DFT results

crystal	case	functional	remark	result
product complex of the gas-phase ligand exchange Pt(acac)2 + Al(CH3)2Cl → Pt(acac)Cl + Al(acac)(CH3)2	singlet; acac: acetylacetonate	ωB97M-V//ωB97X-D3(BJ)	not checked against measurements	enthalpy relative to the separated reactants at 298 K -146.4 kJ mol⁻¹
rearranged form of fluorinated wurtzite ZnO(10-10), with F	recoil ejection of F from the surface, kick along the outward normal to the F atom, which has 3 F-Zn bonds to the surface and lies 1.93 Å below the highest atom, 1.34 nm² cell at 0 K, one trajectory after a recoil of 7.238 eV	r2SCAN molecular dynamics	-	restoring force on the fluorine atom at t = 64.09 fs 0.64 eV/Å; restoring force on the fluorine atom at t = 81.53 fs 0.25 eV/Å
surface reaction MoCl₄* + Si* ⟶ MoCl₃* + SiCl* over Si-terminated tetragonal MoSi₂(112) with 16.9 nm⁻² of preadsorbed Si	1.24 nm² cell	optB88-vdW//rev-vdW-DF2	the same calculation in rev-vdW-DF2 missed its lab check on clean surfaces' barriers; the layer has a lower arrangement that the search missed; the surface itself rearranges; the layer rearranges into a lower form than its reference; the clean surface's value is doubtful	TS energy shift, covered minus clean surface, gas-referenced -0.26 eV
perovskite SrHfO3 with 1 La for Sr and 1 Li for Sr in 8 formula units	lowest arrangement found, stress-free, space group Pm	DD-PBE0 on r2SCAN+rVV10 geometries	not checked against measurements	computed energy band gap 6.5 eV
the reaction SiH2I2* → SiH2I* + I* on Ru/Si-terminated CsCl-type RuSi(110) precovered with 5.1 I per nm²	0.97 nm² cell	optB88-vdW//rev-vdW-DF2	the same calculation in rev-vdW-DF2 missed its lab check on clean surfaces' barriers; the barrier may be too low, as DFT didn't follow the whole path; it binds differently on the clean surface; the clean surface's value is doubtful	TS energy shift, covered minus clean surface, gas-referenced 1.74 eV
β-Si₃N₄(0001) surface with 6.0 NH₂ and 6.0 NH groups per nm²	etch step (*N)2(*NH)SiF + HF(g) + HF(g) → (*N)2SiF2···*NH2 + HF(g) (HF adding across the Si-N back bond (to *NH), with a second HF as the proton's relay), 1.50 nm² cell	r2SCAN+rVV10	this method missed its lab check on barriers; a higher saddle may lie on the way	reaction barrier with respect to the adsorbed reactant 1.09 eV; relative energy of the transition state, with the separated reactants as zero -0.63 eV; reverse barrier from an intermediate 0.16 eV; overall activation barrier including product desorption (maximum energy increase from any state to a subsequent one) 1.76 eV
amorphous mixed oxide of indium, gallium and zinc in the atomic proportions 1:2:1	O atom (bonded to 1 In and 2 Ga at 1.83 to 2.17 Å) (the higher in coupling of 2 such), defect-free, quenched sample 5	LAK on r2SCAN geometries	such values missed their lab check; a learned potential made the glass	¹⁷O C_Q 5.17 MHz
otherwise clean Ge(001)-2×1 with an in-plane strain of +1.5%	reaction PH2* → PH* + H* (decomposition of an adsorbed fragment; the group's H moves to a surface Ge atom that is two bonds from its site, and its P atom bonds to a surface Ge atom that is two bonds from its site) at the two atoms of one dimer (Ge-PH2 and Ge-H), 2.64 nm² cell	r2SCAN+rVV10	a structure isn't fully relaxed; its electronic state is in doubt	ZPE correction to the barrier -0.10 eV